DFT results

RPBE gives a perfect crystal of bcc Mo (pulled normal to (110) at 0 K with the lateral lattice held and no shear, in its smallest cell, which allows no slip, tension positive) a normal stress at 18% elongation of 37.4 GPa, a normal stress at 21% elongation of 39.4 GPa, a normal stress at 24% elongation of 40.5 GPa, a normal stress at 27% elongation of 40.9 GPa, a normal stress at 27.75% elongation of 40.9 GPa and a normal stress at 28.5% elongation of 40.9 GPa. RPBE gives the Σ3 (11-1)/(-1-15)[1-10] asymmetric tilt grain boundary in fcc Cu (pulled along its normal at 0 K with the lateral lattice held, 39-site bicrystal 2.5 Å across at its narrowest with boundaries 14 Å apart, 450 eV cutoff, strain counted from the clean bicrystal's length, tension positive) (remark: not fully relaxed) a normal stress at 15.75% elongation of 9.0 GPa, a normal stress at 16.5% elongation of 9.1 GPa and a normal stress at 18% elongation of 9.1 GPa.